Calculated properties

the gas-phase reaction As(tBu)Cl2 → AsCl2 + tBu was studied in CCSD(T)//PBE0-D3(BJ), where its reaction enthalpy for bond cleavage at 298 K equals 251.4 kJ mol⁻¹.
Within DFT (r2SCAN), an O atom (bonded to 2 In, 1 Ga and 1 Zn at 1.93 to 2.34 Å) in low-density non-crystalline InGaZnO4 (mass density 5.53 g/cm³) (defect-free, melt-quenched sample 7) (remark: such values missed their lab check; a learned potential made the glass) is found to have a ¹⁷O quadrupolar coupling constant C_Q of 1.27 MHz and a ηQ of 0.05.
the surface reaction CH3CH2C(O)CCHC_ads → CH3CHC(O)CCHC_ads + H_ads on single-crystal Mo(110) was studied in rev-vdW-DF2 (remark: this method missed its lab check), where its forward barrier Ea,fwd, referenced to the adsorbed reactant equals 0.67 eV.
A C atom (in C4H10Al; bonded to 2 H, C and Al; C-C 1.54 Å, C-Al 1.97 Å) of the adsorbed product of the step O-H* + AlEt3 → O-AlEt2* + C2H6 on α-cristobalite SiO2(101) with 4.9 single silanols per nm² (coverage 0.61 per nm²) was studied in HSE06 ΔSCF on r²SCAN+rVV10 geometries (remark: not checked against measurements; the product may have lower forms), where its C 1s binding energy shift relative to C bonded to 2 H, C and Al in gas-phase triethylaluminum equals -0.38 eV.
SiC (F-43m, cubic) (pure shear stress on the (111) plane in the [11-2] direction) was studied in DFT (r2SCAN), where its energy increase ΔE relative to the unsheared crystal at 42% shear strain equals 594.5 meV per atom, its energy increase ΔE relative to the unsheared crystal at 45.5% shear strain equals 668.9 meV per atom, its energy increase ΔE relative to the unsheared crystal at 49% shear strain equals 741.9 meV per atom and its energy increase ΔE relative to the unsheared crystal at 52.5% shear strain equals 809.6 meV per atom.
Within transition-state theory on ωB97M-V//r²SCAN+rVV10, the reaction O-[C4H12NSi]* + MoCp2H2 → O-MoH(C5H5)2* + [C4H12NSi]H (MoCp2H2 = bis(cyclopentadienyl)dihydridomolybdenum) at a full inhibitor layer of bis(dimethylamino)dimethylsilane (bound by SiMe2(NMe2)2 + H* → SiC4H12N* + C2H7N; 1.8 per nm²) on amorphous Al2O3 with 7.2 OH per nm² (1.11 nm² cell, gas at 10 Pa) (remark: not checked against measurements; from a constrained structure, not a true saddle; one patch of a glass that a learned potential made; the separated products may be too high; the slab has a lower form; the true top may be higher; with estimated vibrations) is found to have a log10 of the net turnover frequency in s⁻¹ at 150 °C, neglecting competing reactions of -26.1, a log10 of the net turnover frequency in s⁻¹ at 250 °C, neglecting competing reactions of -21.3 and a log10 of the net turnover frequency in s⁻¹ at 350 °C, neglecting competing reactions of -18.0.
wurtzite GaN with Ca on 6.25% of the cation sites and compensating vacancies on 2.08% of the N sites (zero external stress, random alloy modelled by one Ga45Ca3N47 SQS) was studied in DFT (r2SCAN) (remark: not checked against measurements), where its ε⊥(0) relative to c at fixed strain equals 10.15 and its static dielectric constant along c at fixed strain equals 11.37.
bulk Ge (Fd-3m) containing N_Ge defects at a site fraction of 0.463% (2.0×10²⁰ cm⁻³) (regularly spaced neutral dopants, constrained to the pristine r2SCAN cell, no SO coupling, CBM assigned to the L point) was studied in LAK on r²SCAN geometries (remark: not checked against measurements), where its supercell magnetic moment per dopant atom equals 0.79 μ_B, its N magnetic moment equals 0.02 μ_B and its local magnetic moment on the neighbors of N equals 0.20 μ_B.
the gas-phase reaction e + Ru(CO)4 → CO⁺ + Ru(CO)3 + 2e was studied in r²SCAN-D4//ωB97X-D3(BJ) (remark: not checked against measurements), where its Eth (thermochemical, 0 K) equals 15.72 eV.
the prereaction complex for the ligand exchange WOF4(g) + Al(CH3)3(g) → WO(CH3)F3(g) + Al(CH3)2F(g) (spin singlet) was studied in ωB97X-D3(BJ), where its length of the W–F bond that is cleaved in the reaction equals 1.84 Å, its Mayer bond order (MBO) of the W–F bond cleaved during the reaction equals 1.06, its length of the Al–C bond that is cleaved in the reaction equals 1.97 Å, its Mayer bond order (MBO) of the Al–C bond cleaved during the reaction equals 1.03, its W-C internuclear distance for the bond formed in going from reactants to products equals 3.77 Å and its MBO(W–C) for the bond formed during the reaction equals 0.04.
the gas-phase dissociation TaF3(NH2) → TaF3 + NH2 was studied in r²SCAN-D4//ωB97X-D3(BJ) (remark: not checked against measurements), where its energy required to break the bond at T = 0 K equals 3.84 eV.
the dissociation of gaseous SO into S and O atoms was studied in CCSD(T)//ωB97X-D3(BJ) (remark: not checked against measurements), where its energy required to break the bond at T = 0 K equals 5.24 eV.
an O vacancy holding two H in amorphous In-Ga-Zn oxide (In:Ga:Zn = 2:1:2) (mean over sites) was studied in DD-PBE0 + transition-state theory with r²SCAN prefactors (remark: a learned potential made the glass; not checked against measurements), where its log10(rate/s⁻¹) at T = 100 °C, metal-bound H hopping to another metal by the lowest-barrier path, charge 0 equals 5.3, its log10(rate/s⁻¹) at T = 250 °C, metal-bound H hopping to another metal by the lowest-barrier path, charge 0 equals 7.5 and its log10(rate/s⁻¹) at T = 400 °C, metal-bound H hopping to another metal by the lowest-barrier path, charge 0 equals 8.8.
The reaction [C4H10O3P]H* + Ru(EtCp)2 → [C4H10O3P]Ru(EtCp)* + EtCpH (Ru(EtCp)2 = bis(ethylcyclopentadienyl)ruthenium) at a full inhibitor layer of butylphosphonic acid (bound by BuPO3H2 + OH* → PC4H10O3* + H2O; 4.5 per nm²), less one molecule per cell, on hydroxylated m-ZrO2(-111) with 4.5 bridging OH/nm² (1.33 nm² surface unit cell) was studied in ωB97M-V//r²SCAN+rVV10 (remark: not checked against measurements; the reference layer relaxed to a lower form), where its ΔE, separated reactants → adsorbed products equals 1.07 eV and its overall energy change of reaction from isolated reactants to isolated products equals 2.03 eV.
Within r²SCAN ΔSCF on r²SCAN+rVV10 geometries, an F atom (bonded to 3 W of the surface; one of 2 alike) of reacted ClF3 (split into Cl (on W) and 3 × F (on W)) on clean W(110) (surface concentration Γ = 0.88 nm⁻²) (remark: not checked against measurements; other products may be lower) is found to have a F 1s binding energy plus the adsorbate-free surface's work function, minus the mean 1s binding energy of the inequivalent F atoms bonded to Cl in gaseous ClF3 of -3.45 eV, an initial-state part of the F 1s shift (relative to F bonded to Cl in gaseous ClF3, the mean over its unlike such atoms, after adding the adsorbate-free surface's work function) of -0.18 eV and a final-state (screening) part of the F 1s shift (relative to F bonded to Cl in gaseous ClF3, the mean over its unlike such atoms, after adding the adsorbate-free surface's work function) of -3.27 eV.
Within r²SCAN+rVV10, erbium- and tantalum-doped TiO2 anatase (1 Er and 1 Ta in place of titanium in 8 formula units) (lowest-energy configuration found, zero stress, space group P1) (remark: not checked against measurements; 4f levels left out) is found to have an O contribution to the valence band maximum of 0.97, a Ti weight at the conduction band minimum (CBM) of 0.92 and a Ta weight at the conduction band minimum (CBM) of 0.05.